C3 Nb1 Ta1 Ti2 in #160, neutral Ti on the Ta site, supercell of 28 atoms
functional: r2SCAN
mean outward shift of the defect site's first shell of neighbours: -0.014 Å
largest shift of a host atom: 0.022 Å

Cu1 Ir1 Zn6 in #25, neutral vacancy on the Cu sublattice, supercell of 32 atoms
functional: r2SCAN
mean outward shift of the defect site's first shell of neighbours: -0.013 Å
largest shift of a host atom: 0.105 Å

O9 Pb3 Ti1 Zr2 in #156, neutral vacancy on the Zr sublattice (site 2 of 2), supercell of 30 atoms
functional: r2SCAN
mean outward shift of the defect site's first shell of neighbours: 0.161 Å
largest shift of a host atom: 0.559 Å

V2WMoS8 in P3m1, neutral Mo-on-V antisite (site 1 of 2), 36-atom cell
functional: r²SCAN+D3(BJ)
mean outward shift of the defect site's first shell of neighbours: 0.033 Å
largest shift of a host atom: 0.037 Å

As4 Ga8 P1 Sb3 in #160, neutral vacancy on the Ga sublattice (site 5 of 8), supercell of 48 atoms
functional: r2SCAN
mean outward shift of the defect site's first shell of neighbours: -0.361 Å
largest shift of a host atom: 0.381 Å

C7 Nb2 Ta4 Ti1 in #8, neutral vacancy on the Nb sublattice (site 1 of 2), supercell of 42 atoms
functional: r2SCAN
mean outward shift of the defect site's first shell of neighbours: 0.035 Å
largest shift of a host atom: 0.121 Å

Ti4Nb3 in P21/m, neutral Nb vacancy (site 1 of 3), 28-atom cell
functional: r2SCAN
mean outward shift of the defect site's first shell of neighbours: -0.072 Å
largest shift of a host atom: 0.480 Å

InAl4P4Sb in R3m, neutral P vacancy (site 4 of 4), 40-atom cell
functional: r2SCAN
mean outward shift of the defect site's first shell of neighbours: -0.365 Å
largest shift of a host atom: 1.288 Å

Ga6 P1 Sb5 in #6, neutral vacancy on the Sb sublattice (site 1 of 5), supercell of 24 atoms
functional: r2SCAN
mean outward shift of the defect site's first shell of neighbours: -0.774 Å
largest shift of a host atom: 2.708 Å

As4 Te3 in #166, neutral vacancy on the Te sublattice (6-fold site), supercell of 49 atoms
functional: r²SCAN+D3(BJ)
mean outward shift of the defect site's first shell of neighbours: 0.138 Å
largest shift of a host atom: 0.383 Å

Cd3ZnS2Se2 in Cmm2, neutral Zn-on-Cd antisite (site 1 of 2), 32-atom cell
functional: r2SCAN
mean outward shift of the defect site's first shell of neighbours: -0.163 Å
largest shift of a host atom: 0.169 Å

C4 O1 Zr8 in #115, neutral vacancy on the Zr sublattice (site 1 of 4), supercell of 26 atoms
functional: r2SCAN
mean outward shift of the defect site's first shell of neighbours: 0.093 Å
largest shift of a host atom: 0.166 Å

Ba1 Ga6 Ir1 in #123, neutral vacancy on the Ga sublattice (next to 5 Ga), supercell of 32 atoms
functional: r2SCAN
mean outward shift of the defect site's first shell of neighbours: 0.053 Å
largest shift of a host atom: 0.084 Å

Ba1 Fe1 H8 Mg2 in #164, neutral vacancy on the H sublattice (1-fold site), supercell of 36 atoms
functional: HSE06
mean outward shift of the defect site's first shell of neighbours: 0.002 Å
largest shift of a host atom: 0.107 Å

Al5 Co4 Ir1 in #65, neutral vacancy on the Al sublattice (next to 6 Al and 8 Co), supercell of 40 atoms
functional: PBEsol
mean outward shift of the defect site's first shell of neighbours: -0.021 Å
largest shift of a host atom: 0.056 Å

Ba3 Fe2 O9 Pb1 in #164, neutral vacancy on the O sublattice (next to 2 Fe), supercell of 30 atoms
functional: r2SCAN
mean outward shift of the defect site's first shell of neighbours: 0.205 Å
largest shift of a host atom: 0.206 Å

Au2 K2 Te4 Th1 in #12, neutral Au on the Th site, supercell of 36 atoms
functional: PBEsol
mean outward shift of the defect site's first shell of neighbours: -0.104 Å
largest shift of a host atom: 0.755 Å

HfI4 (hafnium tetraiodide) in #2, neutral vacancy on the Hf sublattice, supercell of 30 atoms
functional: r²SCAN+D3(BJ)
mean outward shift of the defect site's first shell of neighbours: 0.111 Å
largest shift of a host atom: 2.629 Å

Fe3CoP4 in Pm, neutral Fe-on-P antisite (site 1 of 4), 32-atom cell
functional: PBEsol
mean outward shift of the defect site's first shell of neighbours: 0.056 Å
largest shift of a host atom: 0.174 Å

Ga1 N1 Y3 in #63, neutral vacancy on the N sublattice, supercell of 30 atoms
functional: r2SCAN
mean outward shift of the defect site's first shell of neighbours: 0.100 Å
largest shift of a host atom: 0.115 Å

As4 Co1 Fe1 in #10, neutral vacancy on the As sublattice (next to 1 As, 2 Co and 1 Fe), supercell of 24 atoms
functional: PBEsol
mean outward shift of the defect site's first shell of neighbours: 0.141 Å
largest shift of a host atom: 0.325 Å

As1 Cu3 Se4 in #31, neutral vacancy on the Cu sublattice (site 1 of 2), supercell of 32 atoms
functional: r2SCAN
mean outward shift of the defect site's first shell of neighbours: -0.047 Å
largest shift of a host atom: 0.143 Å

Ag9 Bi2 Y1 in #2, neutral Ag on the Bi site, supercell of 36 atoms
functional: r2SCAN
mean outward shift of the defect site's first shell of neighbours: -0.063 Å
largest shift of a host atom: 0.194 Å

Ge5 Si7 in #3, neutral vacancy on the Si sublattice (site 2 of 5), supercell of 48 atoms
functional: r2SCAN
mean outward shift of the defect site's first shell of neighbours: -0.243 Å
largest shift of a host atom: 0.357 Å